Computed values

Task: estimate the r2SCAN result for Ba2PdZn6 (#164).
Answer: Ba 5d projected DOS at the Fermi level (states/eV per Ba atom) 1.10, Pd 4d projected DOS at the Fermi level (states/eV per Pd atom) 0.15 and Zn 3d projected DOS at the Fermi level (states/eV per Zn atom) 0.006

Q: What does r2SCAN give for HfZr2Ni2Pt2As4 (#6)?
A: The Hf 5d projected DOS at the Fermi level (states/eV per Hf atom) is 0.30, the Zr 4d projected DOS at the Fermi level (states/eV per Zr atom) is 0.42, the Ni 3d projected DOS at the Fermi level (states/eV per Ni atom) is 0.38, the Pt 5d projected DOS at the Fermi level (states/eV per Pt atom) is 0.14, the As 4s projected DOS at the Fermi level (states/eV per As atom) is 0.012 and the As 4p projected DOS at the Fermi level (states/eV per As atom) is 0.12.

Q: What does r2SCAN+rVV10 give for La6MnBi2 (#189)?
A: The La 5d projected DOS at the Fermi level (states/eV per La atom) is 0.70, the La 4f projected DOS at the Fermi level (states/eV per La atom) is 0.062, the Mn 3d projected DOS at the Fermi level (states/eV per Mn atom) is 0.21, the Bi 6s projected DOS at the Fermi level (states/eV per Bi atom) is 0.007 and the Bi 6p projected DOS at the Fermi level (states/eV per Bi atom) is 0.10.

Task: estimate the r2SCAN result for HfZrTiNi3PdAs4 (#6).
Answer: As 4p projected DOS at the Fermi level (states/eV per As atom) 0.058

Task: estimate the r2SCAN result for NiRhPtZn (#119).
Answer: Ni 3d projected DOS at the Fermi level (states/eV per Ni atom) 0.55, Rh 4d projected DOS at the Fermi level (states/eV per Rh atom) 0.68, Pt 5d projected DOS at the Fermi level (states/eV per Pt atom) 0.31 and Zn 3d projected DOS at the Fermi level (states/eV per Zn atom) 0.015

Q: What does r2SCAN give for Sr2PtAuN (#123)?
A: The Sr 4d projected DOS at the Fermi level (states/eV per Sr atom) is 0.37, the Pt 5d projected DOS at the Fermi level (states/eV per Pt atom) is 0.33, the Au 5d projected DOS at the Fermi level (states/eV per Au atom) is 0.023 and the N 2p projected DOS at the Fermi level (states/eV per N atom) is 0.29.

Q: What does r2SCAN give for Ta2V4Ge3C3 (#15)?
A: The Ta 5d projected DOS at the Fermi level (states/eV per Ta atom) is 0.43, the V 3d projected DOS at the Fermi level (states/eV per V atom) is 1.00, the Ge 4s projected DOS at the Fermi level (states/eV per Ge atom) is 0.034, the Ge 4p projected DOS at the Fermi level (states/eV per Ge atom) is 0.21 and the C 2p projected DOS at the Fermi level (states/eV per C atom) is 0.075.

Q: What does r2SCAN give for CrRh4AgGa2 (#123)?
A: The Cr 3d projected DOS at the Fermi level (states/eV per Cr atom) is 0.42, the Rh 4d projected DOS at the Fermi level (states/eV per Rh atom) is 0.47, the Ag 4d projected DOS at the Fermi level (states/eV per Ag atom) is 0.075, the Ga 4s projected DOS at the Fermi level (states/eV per Ga atom) is 0.016 and the Ga 4p projected DOS at the Fermi level (states/eV per Ga atom) is 0.068.

Task: estimate the r2SCAN+rVV10 result for BaLa5Sb6 (#12).
Answer: Ba 5d projected DOS at the Fermi level (states/eV per Ba atom) 0.21, La 5d projected DOS at the Fermi level (states/eV per La atom) 0.17, La 4f projected DOS at the Fermi level (states/eV per La atom) 0.096, Sb 5s projected DOS at the Fermi level (states/eV per Sb atom) 0.002 and Sb 5p projected DOS at the Fermi level (states/eV per Sb atom) 0.67

Task: estimate the r2SCAN+U+rVV10 result for Mn2H2I7 (#1).
Answer: Mn 3d projected DOS at the Fermi level (states/eV per Mn atom) 0.093, H 1s projected DOS at the Fermi level (states/eV per H atom) 0.003 and I 5p projected DOS at the Fermi level (states/eV per I atom) 0.25

Task: estimate the r2SCAN result for LaZnAlGe2 (#156).
Answer: La 5d projected DOS at the Fermi level (states/eV per La atom) 0.20, La 4f projected DOS at the Fermi level (states/eV per La atom) 0.036, Zn 3d projected DOS at the Fermi level (states/eV per Zn atom) 0.005, Al 3p projected DOS at the Fermi level (states/eV per Al atom) 0.031, Ge 4s projected DOS at the Fermi level (states/eV per Ge atom) 0.005 and Ge 4p projected DOS at the Fermi level (states/eV per Ge atom) 0.091

Task: estimate the r2SCAN+rVV10 result for La4PSe3 (I4/mmm).
Answer: La 5d projected DOS at the Fermi level (states/eV per La atom) 0.69, La 4f projected DOS at the Fermi level (states/eV per La atom) 0.15, P 3p projected DOS at the Fermi level (states/eV per P atom) 0.087 and Se 4p projected DOS at the Fermi level (states/eV per Se atom) 0.055

Q: What does r2SCAN give for Ca4LaMg5 (#123)?
A: The Ca 3d projected DOS at the Fermi level (states/eV per Ca atom) is 0.79, the La 5d projected DOS at the Fermi level (states/eV per La atom) is 1.42 and the La 4f projected DOS at the Fermi level (states/eV per La atom) is 0.12.

Q: What does r2SCAN give for Hf5Ge2Si2 (#64)?
A: The Hf 5d projected DOS at the Fermi level (states/eV per Hf atom) is 0.83, the Ge 4s projected DOS at the Fermi level (states/eV per Ge atom) is 0.014, the Ge 4p projected DOS at the Fermi level (states/eV per Ge atom) is 0.20 and the Si 3p projected DOS at the Fermi level (states/eV per Si atom) is 0.10.

Task: estimate the r2SCAN result for Ti3Ni2Pt2As4 (#6).
Answer: Ti 3d projected DOS at the Fermi level (states/eV per Ti atom) 0.54, Ni 3d projected DOS at the Fermi level (states/eV per Ni atom) 0.26, Pt 5d projected DOS at the Fermi level (states/eV per Pt atom) 0.11, As 4s projected DOS at the Fermi level (states/eV per As atom) 0.007 and As 4p projected DOS at the Fermi level (states/eV per As atom) 0.081

Q: What does r2SCAN give for Ca8Ag2Au (#12)?
A: The Ca 3d projected DOS at the Fermi level (states/eV per Ca atom) is 0.58, the Ag 4d projected DOS at the Fermi level (states/eV per Ag atom) is 0.024 and the Au 5d projected DOS at the Fermi level (states/eV per Au atom) is 0.023.

Q: What does r2SCAN give for Ba2ScTeO6 (Fm-3m)?
A: The Ba 5d projected DOS at the Fermi level (states/eV per Ba atom) is 0.001, the Sc 3d projected DOS at the Fermi level (states/eV per Sc atom) is 0.28, the Te 5s projected DOS at the Fermi level (states/eV per Te atom) is 0.82, the Te 5p projected DOS at the Fermi level (states/eV per Te atom) is 0.012 and the O 2p projected DOS at the Fermi level (states/eV per O atom) is 0.25.

Q: What does r2SCAN give for Sc5NS4 (#87)?
A: The Sc 3d projected DOS at the Fermi level (states/eV per Sc atom) is 0.86, the N 2p projected DOS at the Fermi level (states/eV per N atom) is 0.039 and the S 3p projected DOS at the Fermi level (states/eV per S atom) is 0.060.

Task: estimate the r2SCAN result for Ti3Sb (Pmmn).
Answer: Ti 3d projected DOS at the Fermi level (states/eV per Ti atom) 0.92, Sb 5s projected DOS at the Fermi level (states/eV per Sb atom) 0.012 and Sb 5p projected DOS at the Fermi level (states/eV per Sb atom) 0.096

Task: estimate the r2SCAN result for Y2RhSe (#63).
Answer: Y 4d projected DOS at the Fermi level (states/eV per Y atom) 0.81, Rh 4d projected DOS at the Fermi level (states/eV per Rh atom) 0.36 and Se 4p projected DOS at the Fermi level (states/eV per Se atom) 0.085

Task: estimate the r2SCAN result for Sc6FeIn2 (#189).
Answer: Sc 3d projected DOS at the Fermi level (states/eV per Sc atom) 0.63, Fe 3d projected DOS at the Fermi level (states/eV per Fe atom) 0.51, In 5s projected DOS at the Fermi level (states/eV per In atom) 0.016 and In 5p projected DOS at the Fermi level (states/eV per In atom) 0.28

Q: What does r2SCAN give for InHf3N2 (#194)?
A: The In 5s projected DOS at the Fermi level (states/eV per In atom) is 0.018, the In 5p projected DOS at the Fermi level (states/eV per In atom) is 0.099, the Hf 5d projected DOS at the Fermi level (states/eV per Hf atom) is 0.65 and the N 2p projected DOS at the Fermi level (states/eV per N atom) is 0.084.

Task: estimate the r2SCAN result for CuAu6Sn (C2/m).
Answer: Cu 3d projected DOS at the Fermi level (states/eV per Cu atom) 0.079, Au 5d projected DOS at the Fermi level (states/eV per Au atom) 0.078, Sn 5s projected DOS at the Fermi level (states/eV per Sn atom) 0.087 and Sn 5p projected DOS at the Fermi level (states/eV per Sn atom) 0.45

Q: What does r2SCAN give for Mg6Zn5Al (#65)?
A: The Zn 3d projected DOS at the Fermi level (states/eV per Zn atom) is 0.005 and the Al 3p projected DOS at the Fermi level (states/eV per Al atom) is 0.46.

Task: estimate the r2SCAN+rVV10 result for Ba7InSb2O2 (#139).
Answer: Ba 5d projected DOS at the Fermi level (states/eV per Ba atom) 0.10, In 5s projected DOS at the Fermi level (states/eV per In atom) 0.004, In 5p projected DOS at the Fermi level (states/eV per In atom) 0.54, Sb 5s projected DOS at the Fermi level (states/eV per Sb atom) 0.002, Sb 5p projected DOS at the Fermi level (states/eV per Sb atom) 0.028 and O 2p projected DOS at the Fermi level (states/eV per O atom) 0.001

Task: estimate the r2SCAN result for La2NiPd (#11).
Answer: La 5d projected DOS at the Fermi level (states/eV per La atom) 0.91, La 4f projected DOS at the Fermi level (states/eV per La atom) 0.087, Ni 3d projected DOS at the Fermi level (states/eV per Ni atom) 0.26 and Pd 4d projected DOS at the Fermi level (states/eV per Pd atom) 0.11

Q: What does r2SCAN give for CoNiCu (P4/nmm)?
A: The Co 3d projected DOS at the Fermi level (states/eV per Co atom) is 0.72, the Ni 3d projected DOS at the Fermi level (states/eV per Ni atom) is 0.72 and the Cu 3d projected DOS at the Fermi level (states/eV per Cu atom) is 0.15.

Task: estimate the r2SCAN result for TbAs (terbium arsenide) (#225).
Answer: Tb 5d projected DOS at the Fermi level (states/eV per Tb atom) 0.085, As 4s projected DOS at the Fermi level (states/eV per As atom) 0.00 and As 4p projected DOS at the Fermi level (states/eV per As atom) 0.078

Q: What does r2SCAN give for WRh2Pt (#40)?
A: The W 5d projected DOS at the Fermi level (states/eV per W atom) is 0.51, the Rh 4d projected DOS at the Fermi level (states/eV per Rh atom) is 0.77 and the Pt 5d projected DOS at the Fermi level (states/eV per Pt atom) is 0.45.

Task: estimate the r2SCAN result for LaNi6Sn6 (#71).
Answer: La 5d projected DOS at the Fermi level (states/eV per La atom) 0.59, La 4f projected DOS at the Fermi level (states/eV per La atom) 0.047, Ni 3d projected DOS at the Fermi level (states/eV per Ni atom) 0.60, Sn 5s projected DOS at the Fermi level (states/eV per Sn atom) 0.043 and Sn 5p projected DOS at the Fermi level (states/eV per Sn atom) 0.24

Task: estimate the r2SCAN result for TaNb15 (Cmmm).
Answer: Ta 5d projected DOS at the Fermi level (states/eV per Ta atom) 1.18 and Nb 4d projected DOS at the Fermi level (states/eV per Nb atom) 1.17

Task: estimate the r2SCAN result for Nb5Rh4Cu (#123).
Answer: Nb 4d projected DOS at the Fermi level (states/eV per Nb atom) 1.08, Rh 4d projected DOS at the Fermi level (states/eV per Rh atom) 0.44 and Cu 3d projected DOS at the Fermi level (states/eV per Cu atom) 0.22